Q: What does r²SCAN give for ordered ZnSe0.75S0.25 [R3m]?
A: The density is 5.02 g/cm³ and the energy above competing phases is 9 meV/atom.